{"formula": "amorphous SiO2 bearing 4.1 fluorine atoms per square nanometer", "case": "C atom (in CF2; bonded to 2 F, and to O and Si of the surface) of reacted CF2 (inserted into a surface Si-O bond), coverage 0.69 × 10¹⁴ cm⁻²", "xc": "r2SCAN ΔSCF on r2SCAN+rVV10 geometries", "remark": "its lab check passed, but had no case like this; one small patch, and a learned potential made the glass; the surface is metastable, as it has a lower form; other products may be lower", "core-level C 1s binding energy (from the vacuum level of the adsorbate-free surface, calibrated to one measured line) [eV]": 296.66}
{"formula": "TiO2(001) (anatase, hydroxylated, terminal OH at 4.7 nm⁻²)", "case": "C atom (in C12H21O2Ti; bonded to 3 C and Ti; one of 5 alike) of the adsorbed product of the step O-H* + Ti(C5Me5)(OMe)3 → O-Ti(C5Me5)(OMe)2* + MeOH, coverage 0.78 × 10¹⁴ cm⁻²", "xc": "HSE06 ΔSCF on r2SCAN+rVV10 geometries", "remark": "its lab check passed, but had no case like this; the real surface's full reconstruction is left out; the product may have lower forms", "core-level C 1s binding energy (from the vacuum level of the adsorbate-free surface, calibrated to one measured line) [eV]": 289.94}
{"formula": "hydroxylated (-111) facet of m-HfO2 bearing 2.3 terminal and 2.3 bridging OH groups plus 2.3 adsorbed H2O per nm²", "case": "C atom (bonded to 3 F and C; one of 2 alike) of intact adsorbed hexafluoroacetylacetone (enol), coverage 0.76 × 10¹⁴ cm⁻²", "xc": "r2SCAN ΔSCF on r2SCAN+rVV10 geometries", "remark": "its lab check passed, but had no case like this; at best metastable, as a reacted form is lower; a bond of the surface opens", "core-level C 1s binding energy (from the vacuum level of the adsorbate-free surface, calibrated to one measured line) [eV]": 296.80}